## ordered W$_{0.5}$Mo$_{0.5}$Te$_{0.5}$Se$_{1.5}$ (Cm), neutral Te$_\text{Mo}$ center (next to 5 Se and 1 Te), 24-atom cell, chemical potentials of the pure elements
rVV10 results
formation enthalpy: 4.66 eV

## ordered Hf$_{0.5}$Ti$_{0.5}$S$_{0.5}$Se$_{1.5}$ (P3m1), neutral Ti$_\text{i}$ center, 24-atom cell, chemical potentials of the pure elements
optB88-vdW results
remark: doubtful: it includes the strain energy of another functional's geometry
formation enthalpy: -1.30 eV

## LiPd (P-6m2), neutral Li vacancy, 36-atom cell, Li-rich
vdW-DF-C09 results
remark: doubtful: it includes the strain energy of another functional's geometry
formation enthalpy: 1.26 eV

## double perovskite Sr2AlTaO6 (Fm-3m), neutral Sr-on-Al antisite, 40-atom cell, from the pure elements
PET-OMat-S (machine-learned potential) results
formation enthalpy: 6.33 eV

## HfTaNbC3 (P3m1), neutral C vacancy (next to 3 Hf and 3 Ta), 24-atom cell, from the pure elements
r²SCAN results
formation enthalpy: 1.50 eV

## silicon (I4$_1$/amd), neutral Vac$_\text{Si}$ center, (001) biaxial strain ε = +1%, 32-atom cell, relative to the pure elements
GFN1-xTB (tight binding) results
formation enthalpy: 2.36 eV
measured: Si (Fd-3m): vacancy formation energy = 3.95 eV (single crystal, from unified metal diffusion and crystal growth defect data)

## ordered Ga$_{1.5}$Al$_{0.5}$O$_3$ (R3), neutral Vac$_\text{Ga}$ center (site 3 of 3), 40-atom cell, chemical potentials of the pure elements
GGA-PBEsol results
formation enthalpy: 9.26 eV

## Ge3Si3N8 (C2), neutral N vacancy (site 3 of 4), 28-atom cell, from the pure elements
r²SCAN results
remark: doubtful
formation enthalpy: 4.65 eV